Calculated properties

wurtzite GaN (P63mc), B on Ga's site next to F on N's site, charge +1, spin 1/2, about C1 symmetry, nucleus: Ga with 4 N at 1.93 to 1.96 Å, 3.15 Å from the atom with the most spin / PBEsol on HSE06 geometries (remark: this charge is never the stable one; the isotropic part lacks core polarization) / Fermi contact term for ⁶⁹Ga: 98.9 MHz / dipolar hyperfine coupling T(⁶⁹Ga) (A∥ = A_iso + 2T): 3.08 MHz